Formula & Symmetry & Method & Result \\
\hline
Ti$_{3}$SiO & Cmcm & DFT (r2SCAN) & product of λ and the phonons' mean square energy in r2SCAN, with any correction for spin-orbit coupling 327 meV²; logarithmic mean energy of the phonons that couple 29.6 meV \\
Y$_{6}$Tl$_{2}$N & Fm-3m & Eliashberg theory (on r2SCAN's linear response, with PBEsol's spin-orbit correction) & product of λ and the phonons' mean square energy in r2SCAN, with any correction for spin-orbit coupling 205 meV²; logarithmic mean energy of the phonons that couple 15.1 meV \\
CaRhIn4 & Pmma & DFT (r2SCAN) & product of λ and the phonons' mean square energy in r2SCAN, with any correction for spin-orbit coupling 36 meV²; logarithmic mean energy of the phonons that couple in r2SCAN, with any correction for spin-orbit coupling 10.6 meV \\
NdZnGa$_{3}$ & I4mm & DFT (r2SCAN) & product of λ and the phonons' mean square energy in r2SCAN, with any correction for spin-orbit coupling 60 meV²; logarithmic mean energy of the phonons that couple 9.6 meV \\
Sc5GeS5 & C2/m & DFT (r2SCAN) & product of λ and the phonons' mean square energy in r2SCAN, with any correction for spin-orbit coupling 155 meV²; logarithmic mean energy of the phonons that couple 26.6 meV \\
YMg$_{4}$Pd & Pmma & DFT (r2SCAN) & product of λ and the phonons' mean square energy in r2SCAN, with any correction for spin-orbit coupling 99 meV²; logarithmic mean energy of the phonons that couple in r2SCAN, with any correction for spin-orbit coupling 13.6 meV \\
Sc$_{2}$CoAl$_{4}$Si$_{2}$ & I4/mmm & DFT (r2SCAN) & product of λ and the phonons' mean square energy in r2SCAN, with any correction for spin-orbit coupling 148 meV²; logarithmic mean energy of the phonons that couple in r2SCAN, with any correction for spin-orbit coupling 27.4 meV \\
Sc$_{5}$ZrN$_{6}$ & C2/m & DFT (r2SCAN) & product of λ and the phonons' mean square energy in r2SCAN, with any correction for spin-orbit coupling 661 meV²; logarithmic mean energy of the phonons that couple in r2SCAN, with any correction for spin-orbit coupling 49.3 meV \\
AgCd5 & Cm & DFT (r2SCAN) & product of λ and the phonons' mean square energy in r2SCAN, with any correction for spin-orbit coupling 30 meV²; logarithmic mean energy of the phonons that couple in r2SCAN, with any correction for spin-orbit coupling 8.7 meV \\
ordered ScMg$_{0.5}$Zn$_{1.5}$ & P-3m1 & DFT (r2SCAN) & product of λ and the phonons' mean square energy in r2SCAN, with any correction for spin-orbit coupling 129 meV²; logarithmic mean energy of the phonons that couple in r2SCAN, with any correction for spin-orbit coupling 15.6 meV \\
cubic Laves phase TiCr$_{2}$ & - & DFT (r2SCAN) & product of λ and the phonons' mean square energy in r2SCAN, with any correction for spin-orbit coupling 221 meV²; logarithmic mean energy of the phonons that couple in r2SCAN, with any correction for spin-orbit coupling 28.0 meV; depairing current density without defects 0.00 MA/cm² \\
Sc$_{3}$Ni$_{4}$As$_{4}$ & Immm & DFT (r2SCAN) & product of λ and the phonons' mean square energy in r2SCAN, with any correction for spin-orbit coupling 105 meV²; logarithmic mean energy of the phonons that couple in r2SCAN, with any correction for spin-orbit coupling 17.4 meV \\
CaPdAlSi$_{2}$ & I-4m2 & DFT (r2SCAN) & product of λ and the phonons' mean square energy in r2SCAN, with any correction for spin-orbit coupling 185 meV²; logarithmic mean energy of the phonons that couple in r2SCAN, with any correction for spin-orbit coupling 17.0 meV; depairing current density without defects 0.00 MA/cm² \\
Ta$_{3}$Nb$_{2}$Ru & Imma & Eliashberg theory (on r2SCAN's linear response, with PBEsol's spin-orbit correction) & product of λ and the phonons' mean square energy in r2SCAN, with any correction for spin-orbit coupling 180 meV²; logarithmic mean energy of the phonons that couple in r2SCAN, with any correction for spin-orbit coupling 16.0 meV \\
Ti$_{5}$Ge$_{3}$ & P6$_{3}$/mcm & DFT (r2SCAN) & product of λ and the phonons' mean square energy in r2SCAN, with any correction for spin-orbit coupling 164 meV²; logarithmic mean energy of the phonons that couple in r2SCAN, with any correction for spin-orbit coupling 21.6 meV \\
SrAuIn$_{3}$ & I4mm & Eliashberg theory (on r2SCAN's linear response, with PBEsol's spin-orbit correction) & product of λ and the phonons' mean square energy in r2SCAN, with any correction for spin-orbit coupling 48 meV²; logarithmic mean energy of the phonons that couple in r2SCAN, with any correction for spin-orbit coupling 8.1 meV \\